Computed values

Q: What does r2SCAN+rVV10 give for NH₂ adsorbate on a bare β-Si₃N₄(0001) slab (coverage 0.67 per nm², intact) (remark: the surface is metastable, as it has a lower form)?
A: The deformation energy of the surface is 1.37 eV, the deformation energy of the adsorbate is 0.02 eV, the interaction energy of the deformed adsorbate and surface is -4.83 eV, the nonlocal dispersion term of the adsorption energy is -0.11 eV, the zero-point energy change on adsorption is 0.20 eV and the highest harmonic wavenumber of the adsorbate is 3596 cm-1.

Q: What does r2SCAN+rVV10 give for acetylacetone (enol) adsorbed on bare Co(0001) (coverage 1.19 per nm², intact)?
A: The deformation energy of the surface is 0.18 eV, the deformation energy of the adsorbate is 2.08 eV, the interaction energy of the deformed adsorbate and surface is -3.62 eV and the nonlocal dispersion term of the adsorption energy is -0.72 eV.

Q: What does r2SCAN+rVV10 give for SiH2 adsorbed on bare RuAl(110) (coverage 1.00 per nm², intact) (remark: at best metastable, as a reacted form is lower in r2SCAN+rVV10)?
A: The deformation energy of the surface is 0.11 eV, the deformation energy of the adsorbate is 0.10 eV, the interaction energy of the deformed adsorbate and surface is -4.55 eV, the nonlocal dispersion term of the adsorption energy is -0.20 eV, the zero-point energy change on adsorption is 0.12 eV and the highest harmonic wavenumber of the adsorbate is 2104 cm-1.

Q: What does r2SCAN+rVV10 give for CH4 adsorbed on Si(100)-(2×1), with one NH2 and one H on each dimer, and every NH2 on the same side of the row (coverage 0.85 per nm², intact)?
A: The deformation energy of the surface is 0.00 eV, the deformation energy of the adsorbate is 0.00 eV, the interaction energy of the deformed adsorbate and surface is -0.13 eV, the nonlocal dispersion term of the adsorption energy is -0.09 eV, the zero-point energy change on adsorption is 0.03 eV and the highest harmonic wavenumber of the adsorbate is 3147 cm-1.

Task: estimate the r2SCAN+rVV10 result for AlMe2Cl adsorbed on bare Ge(111), with adatoms and rest atoms (2×2) (coverage 0.60 per nm², intact).
Answer: deformation energy of the surface 0.15 eV, deformation energy of the adsorbate 0.49 eV, interaction energy of the deformed adsorbate and surface -1.78 eV and nonlocal dispersion term of the adsorption energy -0.30 eV

Q: What does r2SCAN+rVV10 give for ZnEt2 adsorbed on Ru(0001), with a quarter layer of O in hcp hollows (2×2) (coverage 0.57 per nm², intact) (remark: at best metastable, as a reacted form is lower in r2SCAN+rVV10)?
A: The deformation energy of the surface is 0.05 eV, the deformation energy of the adsorbate is 0.26 eV, the interaction energy of the deformed adsorbate and surface is -1.83 eV and the nonlocal dispersion term of the adsorption energy is -0.65 eV.

Q: What does r2SCAN+rVV10 give for acetic acid adsorbed on bare NiSi(010), in the setting Pnma, whose b is the shortest axis (coverage 0.89 per nm², intact) (remark: the thin slab distorts; the surface is metastable, as it has a lower form; at best metastable, as a reacted form is lower in r2SCAN+rVV10)?
A: The deformation energy of the surface is 0.29 eV, the deformation energy of the adsorbate is 3.20 eV, the interaction energy of the deformed adsorbate and surface is -5.44 eV and the nonlocal dispersion term of the adsorption energy is -0.35 eV.

Q: What does r2SCAN+rVV10 give for HfCl₄ adsorbate on a dried a-SiO₂ slab with strained, exposed Si and 1.4 free OH groups/nm² (coverage 0.69 per nm², intact) (remark: one small patch, and a learned potential made the glass; the surface is metastable, as it has a lower form; at best metastable, as a reacted form is lower in r2SCAN+rVV10)?
A: The deformation energy of the surface is 0.15 eV, the deformation energy of the adsorbate is 0.44 eV, the interaction energy of the deformed adsorbate and surface is -1.82 eV, the nonlocal dispersion term of the adsorption energy is -0.44 eV, the zero-point energy change on adsorption is 0.02 eV and the highest harmonic wavenumber of the adsorbate is 385 cm-1.